HSE06 hybrid DFT predicts that tetragonal BO4Pa in No. 141 has a volume of 10.8 Å³/atom.